Simulation summary

Within DFT-r2SCAN, Pd3Zn5 in Fmmm is found to have an absorption of a small sphere in water (400 to 700 nm) of 26 μm²/μm³ and an absorption of a small sphere in water (700 to 1350 nm) of 3.0 μm²/μm³.
SrLaPt in No. 59 was studied in r2SCAN+rVV10, where its states at the Fermi level equals 0.75 per eV per atom.
Within r2SCAN+rVV10, C15H12Br2N2O3 in Cc is found to have a mean electron effective mass of 2.00 m_e.
Within DFT-r2SCAN, Nb3Zn2N in No. 213 is found to have a mean Bader charge (Nb) of 0.93 e, a mean Bader charge (Zn) of -0.51 e and a mean Bader charge (N) of -1.76 e.